Simulation summary

r²SCAN run on orthorhombic TiTaGe₂Si₂ (space group #22) finished: volume = 15 Å³ per atom